DFT results

formula & space group & case & functional & remark & result \\
\hline
low-density a-InGaZnO₄ model with ρ = 4.75 g·cm⁻³ & - & O atom (of a hydroxyl; neighbours Zn at 2.09 Å (which has 4 O), Zn at 2.11 Å (4 O), In at 2.26 Å (6 O); H at 0.975 Å; 0.98 Å from the defect) at interstitial H (charge +1; as a hydroxyl; nearest metals Zn at 2.4 Å, In at 2.5 Å, Zn at 2.6 Å, Ga at 3.3 Å and Ga at 3.7 Å) & LAK ΔSCF on r2SCAN geometries & a learned potential made the glass; without the cell's charged background, about 0.2 eV higher per unit of positive charge & O 1s chemical shift in binding energy, referenced to the average of all O sites in the defect-free film 1.61 eV \\
TaN(001)/a-HfO₂/TaN(001) stack with 4.8 extra O atoms per nm² & - & O atom (bonded to 2 Ta at 2.01 to 2.09 Å and 1 Hf at 2.14 Å; 1.7 Å into the amorphous HfO2 from the electrode's outer plane) in a stack & r2SCAN ΔSCF & atoms' shifts narrowly missed their lab check; one small model of the interface; the stack has a lower, rebuilt form; the shift's zero is unsure by a few tenths of an eV & O 1s core-level shift with respect to the mean binding energy in a-HfO₂ 3–5.5 Å from the metal -0.38 eV \\
a-SiO₂ with OH coverage of 4.1 nm⁻² & - & O atom (in a molecule with no bond to the surface; bonded to C; one of 2 alike) of intact adsorbed RuCpEt(CO)2, surface coverage 0.69 nm⁻² & PBEsol ΔSCF on r2SCAN+rVV10 geometries & not checked against measurements; one small patch, and a learned potential made the glass; the surface is metastable, as it has a lower form & core-level O 1s binding-energy shift (relative to O bonded to C in gaseous RuCpEt(CO)2) -0.61 eV \\
SiO2 on Si(001) (model 3) & - & O atom (bonded to 2 Si at 1.61 to 1.64 Å with an angle of 166°; 1.6 Å from the defect's centre; 0.3 Å into the amorphous SiO2 from the interface) at a Si dangling bond (backed by two Si and one O) (charge 0; spin moment 1 μB; 0.8 Å into the Si from the interface) in a stack & r2SCAN ΔSCF on HSE06 geometries & atoms' shifts narrowly missed their lab check; one small model of the interface; the mean of any spin-split line & O 1s core-level shift with respect to the mean binding energy in the interior of a-SiO₂ without the defect -1.03 eV \\
Ti₃AlC(001)/a-HfO₂/Ti₃AlC(001) MIM structure & - & O atom (bonded to 1 Si at 1.65 Å and 2 Hf at 2.04 to 2.15 Å; bonded to the added Si; 4.6 Å into the amorphous HfO2 from the electrode's outer plane) at Si on Hf's site (3.2 Å into the amorphous HfO2 from the electrode's outer plane) in a stack & r2SCAN ΔSCF & atoms' shifts narrowly missed their lab check; one small model of the interface; the stack's own moments are left out & O 1s BE shift vs. the same atom without the defect 1.51 eV \\
non-crystalline In-Zn oxide of metal composition In:Zn = 1:3 & - & O atom (of those within 4 Å) whose 1s level changes most at an O vacancy holding two H (charge 0) & LAK ΔSCF on r2SCAN geometries & not checked against measurements; a learned potential made the glass; some sites include a lasting rearrangement of the glass & average O 1s chemical shift from the mean oxygen binding energy in the defect-free film (4 sites) -0.16 eV; O 1s core-level binding energy shift relative to the O average in the defect-free film (minimum over 4 sites) -0.43 eV; shift in O 1s core-electron binding energy (ΔCEBE) from the O average of the film without defects, maximum of 4 sites 0.07 eV; 1-sigma scatter of the oxygen 1s core-electron binding energy shift (ΔCEBE) across 4 sites 0.25 eV \\
amorphous Ga₂O₃ (a-Ga₂O₃) & - & O atom (neighbours Ga at 1.85 Å (which has 5 O), Ga at 1.87 Å (4 O), Ga at 1.92 Å (5 O)), defect-free, melt-quenched sample 3 & LAK ΔSCF on r2SCAN geometries & not checked against measurements; a learned potential made the glass & O 1s chemical shift in binding energy, referenced to the average of all O sites in the defect-free film -0.24 eV \\
monoclinic HfO₂ & P2₁/c, #14 & magnesium–hydrogen complex (Mg_Hf–Hᵢ), charge -1, atom: O with 3 Hf at 2.09 to 2.22 Å and 1 Mg at 2.14 Å, 2.1 Å from the defect & HSE06 ΔSCF on r2SCAN geometries & such values missed their lab check & ΔEB(O 1s) relative to the same site in the perfect lattice -0.67 eV; O 1s BE shift referenced to the mean over O sites in the pristine host -0.41 eV \\
adsorbate-free W(110) & - & O atom (bonded to 3 W of the surface) of adsorbed atomic O, surface coverage 0.88 nm⁻² & PBEsol ΔSCF on r2SCAN+rVV10 geometries & not checked against measurements & O 1s binding energy shift relative to O bonded to 2 H in gas-phase H₂O, with the work function of the adsorbate-free surface added -4.18 eV \\
cubic MgO & Fm3̄m, #225 & vacancy–hydrogen complex (V_Mg–Hᵢ), charge -1, atom: O with 1 H at 0.99 Å and 5 Mg at 2.16 to 2.23 Å, 1.0 Å from the defect & r2SCAN ΔSCF & such values missed their lab check & ΔEB(O 1s) relative to the perfect crystal 1.97 eV; initial-state contribution to the O 1s core-level shift relative to the perfect crystal 1.50 eV; screening contribution to the O 1s binding-energy shift with respect to the pristine crystal 0.47 eV \\
amorphous phase of In-Ga-Zn-O with 1:3:6 cation stoichiometry & - & O atom (of a hydroxyl; neighbours Zn at 1.97 Å (which has 4 O), In at 2.15 Å (5 O); H at 0.970 Å; 0.97 Å from the defect) at interstitial H (charge +1; as a hydroxyl; nearest metals Zn at 2.5 Å, In at 2.5 Å, Zn at 2.8 Å, In at 2.8 Å and Zn at 2.8 Å) & LAK ΔSCF on r2SCAN geometries & a learned potential made the glass; without the cell's charged background, about 0.2 eV higher per unit of positive charge & O 1s chemical shift in binding energy, referenced to the average of all O sites in the defect-free film 0.99 eV \\
amorphous In-Ga oxide (In:Ga = 3:1) & - & O atom (neighbours Ga at 1.86 Å (which has 4 O), Ga at 1.90 Å (4 O), In at 2.14 Å (6 O)), defect-free, quenched sample 1 & HSE06 ΔSCF on r2SCAN geometries & not checked against measurements; a learned potential made the glass & O 1s chemical shift in binding energy, referenced to the average of all O sites in the defect-free film 0.38 eV \\
monoclinic HfO₂(001) slab supported on non-crystalline SiO₂ & - & O atom (bonded to 1 Si at 1.65 Å and 2 Hf at 2.09 to 2.12 Å; 2.4 Å from the defect's centre; 0.2 Å into the monoclinic HfO2 from the interface) at an O vacancy (charge 0; 2.6 Å into the monoclinic HfO2 from the interface) in a stack & PBEsol ΔSCF on HSE06 geometries & atoms' shifts narrowly missed their lab check; one small model of the interface & O 1s BE shift vs. the same atom without the defect 0.09 eV; initial-state part of the defect-induced O 1s BE shift (same atom, with vs. without the defect) 0.26 eV; final-state contribution to the O 1s core-level shift relative to the same atom without the defect -0.17 eV \\
amorphous phase of In-Ga-Zn-O with 1:1:2 cation stoichiometry & - & O atom (neighbours Zn at 1.96 Å (which has 4 O), Zn at 2.07 Å (4 O), In at 2.08 Å (5 O), In at 2.15 Å (5 O); 2.89 Å from the defect) at interstitial H (charge -1; as H on metal; nearest metals Ga at 1.6 Å, Zn at 2.1 Å, Zn at 3.0 Å, In at 3.2 Å and Zn at 3.3 Å) & HSE06 ΔSCF on r2SCAN geometries & not checked against measurements; a learned potential made the glass; usually not the lowest form at this charge; includes a lasting rearrangement of the glass; without the cell's charged background, about 0.2 eV higher per unit of positive charge & O 1s chemical shift in binding energy, referenced to the average of all O sites in the defect-free film 0.10 eV \\
Al₂O₃/Al₀.₂₅Ga₀.₇₅N(0001) & - & O atom (bonded to 3 Al at 1.71 to 1.87 Å; 2.9 Å from the defect's centre; 5.1 Å into the amorphous Al2O3 from the interface at the Ga face (0001) of Al0.25Ga0.75N) at an O vacancy (charge +2; 4.8 Å into the amorphous Al2O3 from the interface at the Ga face (0001) of Al0.25Ga0.75N) in a stack & PBEsol ΔSCF on HSE06 geometries & atoms' shifts narrowly missed their lab check; one small model of the interface; the glass has partly ordered; includes a wider rearrangement of the stack & O 1s BE shift vs. the same atom without the defect 1.39 eV; initial-state part of the defect-induced O 1s BE shift (same atom, with vs. without the defect) 1.15 eV; final-state contribution to the O 1s core-level shift relative to the same atom without the defect 0.24 eV \\
sapphire (Al₂O₃) & - & nitrogen–silicon complex (N_O–Si_Al), charge 0, atom: O with 1 Si at 1.79 Å and 3 Al at 1.91 to 2.05 Å, 1.8 Å from the defect & HSE06 ΔSCF on r2SCAN geometries & such values missed their lab check & ΔEB(O 1s) relative to the perfect crystal 0.37 eV \\